[r2SCAN] Zn3YAs3 (space group Pnma, orthorhombic): calculated least direct gap = 0.43 eV
[HSE06] C8H7BrN2 (space group P21/c, monoclinic): calculated least direct gap = 3.81 eV, calculated band gap with spin-orbit coupling = 3.81 eV
[HSE06] ZrCs2Br4F2 (space group C2/m, monoclinic): calculated least direct gap = 4.19 eV, calculated band gap with spin-orbit coupling = 4.13 eV
[r2SCAN] CrMg3H8 (space group P212121, orthorhombic): calculated least direct gap = 2.14 eV
[HSE06] VNaCs2O4 (space group P21/m, monoclinic): calculated least direct gap = 5.67 eV, calculated band gap with spin-orbit coupling = 5.58 eV
[HSE06] Aurivillius-phase Ti3Bi2La2O12: calculated least direct gap = 3.84 eV, calculated band gap with spin-orbit coupling = 3.59 eV, calculated least direct gap with spin-orbit coupling = 3.76 eV
[HSE06] TlThTe2Br (space group P21/m): calculated least direct gap = 2.07 eV, calculated band gap with spin-orbit coupling = 1.79 eV, calculated least direct gap with spin-orbit coupling = 1.96 eV
[HSE06] Sn2SiS4 (space group P21/c, monoclinic): calculated least direct gap = 2.70 eV, calculated band gap with spin-orbit coupling = 2.55 eV, calculated least direct gap with spin-orbit coupling = 2.67 eV; vs lab value: band gap 2.0 eV (monoclinic)
[HSE06] CsAsIF3 (space group C2/m): calculated least direct gap = 4.19 eV, calculated band gap with spin-orbit coupling = 4.08 eV, calculated least direct gap with spin-orbit coupling = 4.08 eV
[HSE06] MoFeO4 (space group P21/c, monoclinic): calculated least direct gap = 2.71 eV
[HSE06] ordered HfTe1.5Se0.5 (space group P-3m1, trigonal): calculated least direct gap = 0.20 eV, calculated band gap with spin-orbit coupling = 0.00 eV
[HSE06] PtCr2O8 (space group C2/m): calculated least direct gap = 2.48 eV, calculated band gap with spin-orbit coupling = 2.13 eV, calculated least direct gap with spin-orbit coupling = 2.46 eV